{"compound": "BaSm2Ti4O12", "space_group": "Pm", "method": "revPBE", "electronic permittivity": 5.67}
{"compound": "montebrasite (LiAl(PO4)(OH))", "method": "r2SCAN0", "electronic permittivity": 2.53}
{"compound": "rhombohedral PrAlO3", "space_group": "R-3c, No. 167", "method": "revPBE+D3", "electronic permittivity": 4.61}
{"compound": "diamond cubic Si", "space_group": "Fd-3m", "method": "DFT (PBE)", "electronic permittivity": 13.0, "experimental value": "electronic permittivity = 11.7 (from n squared)"}
{"compound": "BaGd2ZnO5", "space_group": "Pnma", "system": "on the r2SCAN+D3 structure", "method": "HSE06 hybrid DFT", "remark": "on the structure from r²SCAN+D3", "electronic permittivity": 4.12}
{"compound": "monoclinic Ba2ZnSi2O7", "space_group": "C2/c, No. 15", "method": "r2SCAN0", "electronic permittivity": 2.80}
{"compound": "bismutocolumbite (BiNbO4)", "method": "revPBE", "electronic permittivity": 5.66}
{"compound": "BiCu3O2(SeO3)2Cl francisite", "system": "using the r2SCAN-rVV10 relaxed structure", "method": "DFT (PBEsol)", "remark": "on the structure from r²SCAN+rVV10", "electronic permittivity": 6.46}
{"compound": "orthorhombic BaFeF4", "space_group": "Cmc21, No. 36", "system": "at the r2SCAN+D4 geometry", "method": "HSE06 hybrid DFT", "remark": "on the structure from r²SCAN+D4", "electronic permittivity": 2.38}
{"compound": "green phase BaHo2CuO5", "system": "geometry optimized with r2SCAN", "method": "PBEsol+U", "remark": "on the structure from r²SCAN", "electronic permittivity": 5.19}
{"compound": "orthorhombic BaY2CuO5", "space_group": "Pnma, No. 62", "system": "geometry from r2SCAN with Grimme's D3 correction", "method": "HSE06 hybrid DFT", "remark": "on the structure from r²SCAN+D3", "electronic permittivity": 4.19}
{"compound": "hexagonal Cs2W3O9(TeO3)", "space_group": "P63, No. 173", "method": "r2SCAN+D3", "electronic permittivity": 4.15}
{"compound": "malayaite (CaSnSiO5)", "method": "revPBE+D3", "electronic permittivity": 3.46}
{"compound": "orthorhombic I", "method": "HSE06+D3", "electronic permittivity": 8.46}
{"compound": "chalcopyrite AgGaSe2", "method": "r2SCAN meta-GGA", "electronic permittivity": 7.77, "experimental value": "electronic permittivity = 6.8 (chalcopyrite)"}
{"compound": "chalcopyrite ZnSiP2", "system": "at the r2SCAN+D4 geometry", "method": "r2SCAN meta-GGA", "electronic permittivity": 9.48, "experimental value": "electronic permittivity = 9.26 (in the basal plane, 300 K, infrared reflectivity)"}